Calculations on Ge5S4Te [R-3m] with PBEsol yield a bulk modulus of 68 GPa.
With PET-MAD-S 1.6 (machine-learned potential), we obtain for Y2AgCu [P4/mmm] a bulk modulus of 69 GPa.